When the reaction Ta(NtBu)(NMe2)3 → C10H26N4Ta* + H* (by C-H scission; Ta(NtBu)(NMe2)3 = (tert-butylimido)tris(dimethylamido)tantalum) on clean Cu(111) (lateral cell area: 1.48 nm²) is calculated with r2SCAN+rVV10, the q_Bader of the reacting C atom at the transition state is 0.56 e and the q_Bader of the reacting H atom at the transition state is -0.20 e.
When the reaction Hf(NMe2)4 → C8H23HfN4* + H* (by C-H scission; Hf(NMe2)4 = tetrakis(dimethylamido)hafnium) at a full inhibitor layer of p-toluidine (bound by toluidine → C7H8N* + ½ H2; 1.9 per nm²) on bare Ru(0001) (1.57 nm² cell) is calculated with r2SCAN+rVV10 (remark: an unconfirmed saddle), the q_Bader of the reacting C atom at the transition state is 0.42 e and the q_Bader of the reacting H atom at the transition state is -0.20 e.
We ran r2SCAN+rVV10 on the reaction Ru(acac)2(CO)2 → C12H13O6Ru* + H* (by C-H scission; Ru(acac)2(CO)2 = bis(acetylacetonato)dicarbonylruthenium) on clean Pt(111) (lateral cell area: 1.67 nm²) and found that its q_Bader of the reacting C atom at the transition state is -0.13 e and its q_Bader of the reacting H atom at the transition state is 0.10 e.
When the reaction Ru(EtCp)2 → C14H17Ru* + H* (by C-H scission; Ru(EtCp)2 = bis(ethylcyclopentadienyl)ruthenium) on clean Rh(111) (lateral cell area: 0.99 nm²) is calculated with r2SCAN+rVV10 (remark: crowded by its periodic images; r2SCAN+rVV10's magnetism here may be an artefact), the q_Bader of the reacting C atom at the transition state is -0.18 e and the q_Bader of the reacting H atom at the transition state is 0.01 e.
When the reaction Mo(CO)6 → MoC6O6* (in which its C bonds to the surface's O) on pristine amorphous HfO2 (lateral cell area: 1.19 nm²) is calculated with r2SCAN+rVV10 (remark: one patch of a glass that a learned potential made), the q_Bader of the reacting C atom at the transition state is 1.02 e.
We ran r2SCAN+rVV10 on the reaction C7H18NSi* + H2O → SiMe3(NEt2) + OH* at a full inhibitor layer of (diethylamino)trimethylsilane (bound by SiMe3(NEt2) → SiC7H18N* + ½ H2; 2.0 per nm²) on bare W(110) (1.48 nm² cell) and found that its q_Bader of the reacting C atom at the transition state is -1.26 e, its q_Bader of the reacting N atom at the transition state is -1.45 e, its q_Bader of the reacting O atom at the transition state is -1.26 e and its q_Bader of the reacting H atom at the transition state is 0.61 e.
When the reaction Hf(NEtMe)4 → C12H31HfN4* + H* (by C-H scission, on the surface's metal atoms; Hf(NEtMe)4 = tetrakis(ethylmethylamido)hafnium) on Mo(110) + (2×1)-O(3-fold hollow) at θ = 1/2 (lateral cell area: 1.12 nm²) is calculated with r2SCAN+rVV10 (remark: crowded by its periodic images; other bonds change too), the q_Bader of the reacting C atom at the transition state is 0.48 e and the q_Bader of the reacting H atom at the transition state is -0.21 e.
We ran r2SCAN+rVV10 on the reaction Ru(EtCp)2 → C14H17Ru* + H* (by C-H scission, on the surface's metal atoms; Ru(EtCp)2 = bis(ethylcyclopentadienyl)ruthenium) on bare cubic TaN(100), distorted (1.54 nm² cell) (remark: a structure isn't fully relaxed; the ideal slab's distortion is peculiar to this cell) and found that its q_Bader of the reacting C atom at the transition state is -0.31 e and its q_Bader of the reacting H atom at the transition state is -0.07 e.